indium gallium zinc oxide (space group R3m, #160), iron at the indium position (Fe_In), ordered structure, charge state +1, 4 unpaired electrons by r2SCAN => Fe displacement from the ideal lattice site 0.04 Å